Calculated properties

[DD-RSH-CAM] ordered ZnSe0.25S0.75 [P-43m], point defect Si_{Zn}, chemically ordered alloy (remark: a charge may not be stable): (0/-1) thermodynamic transition level above the valence band edge = 3.68 eV, (0/-1) thermodynamic transition level below the conduction band edge = 0.03 eV
[DD-r2SCAN] ordered Hf0.5Zr0.5O2 [Pc], V_{O}–La_{Zr} pair, 1Hf+2Zr-coordinated O site (mean 2.11 Å), net spin polarization 1 μB in the -2 charge state and 0 μB in the -3 charge state (remark: one charge is never the lowest (negative U)): (-2/-3) thermodynamic transition level above the valence band edge = 5.65 eV, (-2/-3) thermodynamic transition level below the conduction band edge = 0.68 eV
[r2SCAN+rVV10 on r2SCAN geometries] interstitial Ni in amorphous Ta2O5, cell average, taking the minimum-energy configuration from each cell (remark: not checked against measurements; a learned potential made the glass): (+3/+2) thermodynamic transition level above the valence band edge = 0.58 eV, (+2/+1) thermodynamic transition level above the valence band edge = 2.74 eV, (+1/0) thermodynamic transition level above the valence band edge = 3.10 eV
[HSE] wurtzite GaN [P63mc], Cd on Ga's site next to Cd on Ga's site, net spin 3 μB at charge +1 and 2 μB at charge 0 (remark: the spin is unsure): (+1/0) thermodynamic transition level above the valence band edge = 0.07 eV, (+1/0) thermodynamic transition level below the conduction band edge = 3.14 eV
[r²SCAN] wurtzite ZnO [P63mc], point defect Te_{O}, M_tot = 1 μ_B at q = +1, M_tot = 0 μ_B at q = 0 (remark: this method missed its lab check): (+1/0) thermodynamic transition level above the valence band edge = 0.17 eV, (+1/0) thermodynamic transition level below the conduction band edge = 1.08 eV
[G0W0@r2SCAN + r2SCAN relaxation energies] InAlP2 [P-4m2], interstitial Ru (remark: a lower state may be missing; less sure for a partly filled d or f shell; not converged with the cell's size; not checked against measurements): (+2/+1) thermodynamic transition level above the valence band edge = 0.71 eV
[r2SCAN with HSE06 band edges] HfO2 [Pca21], point defect Mn_{i} (remark: a lower state may be missing; less sure for a partly filled d or f shell; a charge may not be stable; the host's gap may be too narrow): (+1/0) thermodynamic transition level above the valence band edge = 4.29 eV, (+1/0) thermodynamic transition level below the conduction band edge = 1.79 eV, (0/-1) thermodynamic transition level above the valence band edge = 4.43 eV, (0/-1) thermodynamic transition level below the conduction band edge = 1.65 eV, (-1/-2) thermodynamic transition level above the valence band edge = 5.33 eV, (-1/-2) thermodynamic transition level below the conduction band edge = 0.76 eV
[HISS] zincblende GaP [F-43m], point defect V_{P}, M_tot = 0 μ_B at q = -1, M_tot = 1 μ_B at q = -2 (remark: one charge is never the lowest (negative U); this method missed its lab check): (-1/-2) thermodynamic transition level above the valence band edge = 2.40 eV, (-1/-2) thermodynamic transition level below the conduction band edge = 0.14 eV